Calculated properties

[AM05] Zr2CdC (No. 194), in the unit cell of Zr2InC: D(E) averaged from about 0.2 eV below to about 0.2 eV above EF = 0.735 states/eV per atom